detailed balance with unit sticking on r2SCAN+rVV10//rev-vdW-DF2 gives MoOCl3 adsorbed on the Si-terminated Mo5Si3(110) surface (remark: the same calculation in rev-vdW-DF2 missed its lab check on binding energies; a bond is so stretched that an adsorbate may be little more than its pieces) a log10(k_d/s⁻¹) for desorption at 200 °C of -17.6, a log10(k_d/s⁻¹) for desorption at 300 °C of -11.2 and a log10(k_d/s⁻¹) for desorption at 400 °C of -6.6.

detailed balance with unit sticking on optB88-vdW//rev-vdW-DF2 gives adsorbed SiCl3N(CH3)2 on the Ni-terminated (100) surface of δ-Ni2Si (axis convention b < a < c) (remark: the same calculation in rev-vdW-DF2 missed its lab check on binding energies) a log10(k_d/s⁻¹) for desorption at 200 °C of 3.6, a log10(k_d/s⁻¹) for desorption at 300 °C of 6.2 and a log10(k_d/s⁻¹) for desorption at 400 °C of 8.0.

detailed balance with unit sticking on rev-vdW-DF2 predicts that Ni(CH2CHCH2)Cp adsorbed on Al/Ni-terminated NiAl(110) (remark: this method missed its lab check on binding energies) has a log10(k_d/s⁻¹) for desorption at 200 °C of 10.8, a log10(k_d/s⁻¹) for desorption at 300 °C of 11.7 and a log10(k_d/s⁻¹) for desorption at 400 °C of 12.4.

detailed balance with unit sticking on RPBE//rev-vdW-DF2 predicts that CH3 adsorbed on Ir(111) (remark: the same calculation in rev-vdW-DF2 missed its lab check on binding energies) has a log10(k_d/s⁻¹) for desorption at 200 °C of -1.0, a log10(k_d/s⁻¹) for desorption at 300 °C of 1.9 and a log10(k_d/s⁻¹) for desorption at 400 °C of 3.9.

detailed balance with unit sticking on rev-vdW-DF2 gives cyclo[CH2CH2CH2CHCH] on Si-terminated C54 TiSi2(111) (remark: this method missed its lab check on binding energies) a log10(k_d/s⁻¹) for desorption at 200 °C of 10.3, a log10(k_d/s⁻¹) for desorption at 300 °C of 11.6 and a log10(k_d/s⁻¹) for desorption at 400 °C of 12.5.

detailed balance with unit sticking on RPBE//rev-vdW-DF2 predicts that I2 adspecies on the Si termination of tetragonal WSi2(112) (remark: the same calculation in rev-vdW-DF2 missed its lab check on binding energies; some starts fell apart, so it may be short-lived) has a log10(k_d/s⁻¹) for desorption at 200 °C of 7.8, a log10(k_d/s⁻¹) for desorption at 300 °C of 9.1 and a log10(k_d/s⁻¹) for desorption at 400 °C of 10.0.

detailed balance with unit sticking on RPBE//rev-vdW-DF2 predicts that AlCp adsorbed on Al/Rh-terminated RhAl(110) (remark: the same calculation in rev-vdW-DF2 missed its lab check on binding energies) has a log10(k_d/s⁻¹) for desorption at 200 °C of -8.5, a log10(k_d/s⁻¹) for desorption at 300 °C of -4.2 and a log10(k_d/s⁻¹) for desorption at 400 °C of -1.2.

detailed balance with unit sticking on r2SCAN+rVV10//rev-vdW-DF2 predicts that HiPr-amd adsorbed on Al-terminated θ-CuAl2(001) (HiPr-amd: N,N'-diisopropylacetamidine) (remark: the same calculation in rev-vdW-DF2 missed its lab check on binding energies) has a log10(k_d/s⁻¹) for desorption at 200 °C of 0.0, a log10(k_d/s⁻¹) for desorption at 300 °C of 3.7 and a log10(k_d/s⁻¹) for desorption at 400 °C of 6.2.

detailed balance with unit sticking on RPBE//rev-vdW-DF2 gives TaI5 adsorbed on Si-terminated TaSi2(10-12) (remark: the same calculation in rev-vdW-DF2 missed its lab check on binding energies; some starts fell apart, so it may be short-lived) a log10(k_d/s⁻¹) for desorption at 200 °C of 10.4, a log10(k_d/s⁻¹) for desorption at 300 °C of 11.7 and a log10(k_d/s⁻¹) for desorption at 400 °C of 12.6.

detailed balance with unit sticking on RPBE//rev-vdW-DF2 predicts that SiCl4 on Si/Ti-terminated Ti5Si3(0001) (remark: the same calculation in rev-vdW-DF2 missed its lab check on binding energies; its magnetic state may differ from rev-vdW-DF2's; the program warned about an electronic state; some starts fell apart, so it may be short-lived) has a log10(k_d/s⁻¹) for desorption at 200 °C of 6.8, a log10(k_d/s⁻¹) for desorption at 300 °C of 8.4 and a log10(k_d/s⁻¹) for desorption at 400 °C of 9.4.

detailed balance with unit sticking on RPBE//rev-vdW-DF2 predicts that MoF3 adsorbed on Mo/Si-terminated tetragonal MoSi2(110) (remark: the same calculation in rev-vdW-DF2 missed its lab check on binding energies) has a log10(k_d/s⁻¹) for desorption at 200 °C of -10.9, a log10(k_d/s⁻¹) for desorption at 300 °C of -5.9 and a log10(k_d/s⁻¹) for desorption at 400 °C of -2.5.

detailed balance with unit sticking on rev-vdW-DF2 predicts that AlCl2F adsorbed on Al-terminated Al3Ta(110) (remark: this method missed its lab check on binding energies) has a log10(k_d/s⁻¹) for desorption at 200 °C of -7.6, a log10(k_d/s⁻¹) for desorption at 300 °C of -3.3 and a log10(k_d/s⁻¹) for desorption at 400 °C of -0.3.